monoclinic Ni₇Pd₅ (C2/m) was studied in DFT (r2SCAN), where its d ln μ/d ln V of the magnetic moment μ equals 0.57 and its B equals 184 GPa. Within DFT (r2SCAN), Sc2MgGa (P4/mmm) is found to have a d ln μ/d ln V of the magnetic moment μ of 1.31 and a B of 66.1 GPa. tetragonal CuGaRhO₄ (P4₁22) was studied in DFT (r2SCAN), where its d ln μ/d ln V of the magnetic moment μ equals -0.01 and its B equals 171 GPa. monoclinic Sr₁₀Pd (C2/m) was studied in DFT (r2SCAN), where its d ln μ/d ln V of the magnetic moment μ equals 1.60 and its B equals 12.8 GPa. quaternary Heusler TaFeCoAl was studied in DFT (r2SCAN), where its d ln μ/d ln V of the magnetic moment μ equals 2.36 and its B equals 194 GPa. Within DFT (r2SCAN), orthorhombic Er₂FeC₄ (Ibam) (remark: 4f moments left out) is found to have a d ln μ/d ln V of the magnetic moment μ of 3.29 and a B of 158 GPa. monoclinic Y₂NiSi₂ (C2/m) was studied in DFT (r2SCAN), where its d ln μ/d ln V of the magnetic moment μ equals 0.07 and its B equals 103 GPa. orthorhombic EuMgPb (Pnma) was studied in DFT (r2SCAN), where its d ln μ/d ln V of the magnetic moment μ equals 0.00 and its B equals 37.5 GPa. orthorhombic ScHfCr₄ (F222) was studied in DFT (r2SCAN), where its d ln μ/d ln V of the magnetic moment μ equals 1.65 and its B equals 58.8 GPa. Within DFT (r2SCAN), tetragonal Sc₃ZnIn₂ (P4/mmm) is found to have a d ln μ/d ln V of the magnetic moment μ of 0.82 and a B of 74.3 GPa. tetragonal TiV₂N (P4/nmm) was studied in DFT (r2SCAN), where its d ln μ/d ln V of the magnetic moment μ equals 6.58 and its B equals 196 GPa. cubic TiCoRhGe (F4̄3m) was studied in DFT (r2SCAN), where its d ln μ/d ln V of the magnetic moment μ equals 0.24 and its B equals 199 GPa. Within DFT (r2SCAN), Co3Pd (P63/mmc) is found to have a d ln μ/d ln V of the magnetic moment μ of 0.32 and a B of 206 GPa. triclinic BiCrGeO₅ (P1̄) was studied in r2SCAN+U, where its d ln μ/d ln V of the magnetic moment μ equals 0.09 and its B equals 109 GPa. monoclinic CoIrS₄ (P2₁/c) was studied in DFT (r2SCAN), where its d ln μ/d ln V of the magnetic moment μ equals 0.26 and its B equals 137 GPa. hexagonal VMoGaC (P6₃mc) was studied in DFT (r2SCAN), where its d ln μ/d ln V of the magnetic moment μ equals 6.95 and its B equals 197 GPa.